Sn3S5Se [P3m1], at 0.5 GPa
functional: PBE+D3(BJ)
average electron effective mass: 0.35 m_0

PbCu<sub>2</sub>O<sub>2</sub> [I4<sub>1</sub>/amd]
functional: PBE
theoretical density: 7.803 g/cm³
average nearest-neighbor distance: 1.984 angstrom
cell parameter a: 5.591 angstrom
unit cell dimension c: 9.973 angstrom
average distance from the Pb site to its 6 nearest neighbors: 2.708 angstrom